Computed values

We ran DFT-PBE on hexagonal Fe$_3$Ir (P6$_3$/mmc, No. 194) and found that its net magnetization is 0.00 Bohr magnetons per atom.

We ran r2SCAN+U+rVV10 on monoclinic Fe$_2$OCl$_4$ (C2/m, No. 12) and found that its maximum local magnetic moment is 3.58 Bohr magnetons, its saturation magnetic polarisation J$_s$ is 0.00 T and its energy gain of the FM state over the most stable alternative spin configuration is -195 meV per magnetic atom.